First-principles data

formula  space group  case  method  result
Pd2In (110)  C2/m, no. 12  t_film = 14.7 Å  DFT (PBEsol)  work function 4.46 eV
Sc3Au2Al2Zn2  Cm, no. 8  -  DFT (r2SCAN)  theoretical band gap 0.00 eV